DFT results

Formula & Symmetry & Functional & Remark & Formation energy per atom [eV per atom] \\
\hline
trigonal FeV$_{2}$ & No. 164 & DFT-LDA & doubtful: it includes the strain energy of another functional's geometry & -0.16 \\
hexagonal Zr$_{3}$LiC$_{2}$ & No. 194 & SOGGA & - & -0.57 \\
hexagonal Pd$_{2}$B & No. 194 & DFT (PBEsol) & - & -0.17 \\
monoclinic CdMg$_{2}$I$_{6}$ & No. 12 & rev-vdW-DF2 & - & -1.21 \\
orthorhombic Ni$_{2}$Co$_{3}$Ir & No. 38 & r2SCAN meta-GGA & - & 0.00 \\
triclinic NiCoFe$_{10}$ & No. 2 & DFT (PBEsol) & - & 0.02 \\
orthorhombic MgSnHfN & No. 63 & HSE06 hybrid DFT & doubtful: it includes the strain energy of another functional's geometry & -0.08 \\
Ni2MnFe & Pmmm & HSE06 hybrid DFT & doubtful: it includes the strain energy of another functional's geometry & -0.05 \\